Simulation summary

At the r2SCAN meta-GGA level, monoclinic Ti2TaW2Mo4 in #12 shows a L* (CIELAB colour) of 80, an a* of 1, a colour coordinate b* of 1 and a chroma (C*ab) of 2.
According to r2SCAN meta-GGA, orthorhombic Ce2Si7 in #65 has a L* (CIELAB colour) of 84, an a* of 1, a colour coordinate b* of 1 and a chroma (C*ab) of 1.
At the r2SCAN meta-GGA level, tetragonal Pd2InAl in #123 shows a L* (CIELAB colour) of 72, an a* of 3, a colour coordinate b* of -2 and a chroma (C*ab) of 4.
According to r2SCAN meta-GGA, Zr2Mo3Si4 in P21/c has a L* (CIELAB colour) of 76, an a* of 2, a colour coordinate b* of 5 and a chroma (C*ab) of 5.
According to r2SCAN meta-GGA, orthorhombic Sc2Au in #62 has a L* (CIELAB colour) of 73, an a* of 5, a colour coordinate b* of 2 and a chroma (C*ab) of 5.
According to r2SCAN meta-GGA, tetragonal HfIr2Cu in #123 has a L* (CIELAB colour) of 79, an a* of 1, a colour coordinate b* of 0.00 and a chroma (C*ab) of 1.
At the r2SCAN meta-GGA level, orthorhombic TaFe5 in #65 shows a L* (CIELAB colour) of 80, an a* of 1, a colour coordinate b* of 1 and a chroma (C*ab) of 2.
At the r2SCAN meta-GGA level, rhombohedral La2Pd6As in #166 shows a L* (CIELAB colour) of 75, an a* of -3, a colour coordinate b* of 3 and a chroma (C*ab) of 5.
According to r2SCAN+rVV10, tetragonal Sr4As2N in #139 has a L* (CIELAB colour) of 50, an a* of -1, a colour coordinate b* of -12 and a chroma (C*ab) of 12.
At the r2SCAN meta-GGA level, tetragonal TbAu2Si2 in #139 shows a L* (CIELAB colour) of 76, an a* of -1, a colour coordinate b* of -1 and a chroma (C*ab) of 1.
According to r2SCAN meta-GGA, Sc3GeSe2 in Immm has a L* (CIELAB colour) of 68, an a* of 1, a colour coordinate b* of 0.00 and a chroma (C*ab) of 1.
At the r2SCAN meta-GGA level, Y3Cu4Si4 in Immm shows a L* (CIELAB colour) of 70, an a* of 7, a colour coordinate b* of 6 and a chroma (C*ab) of 9.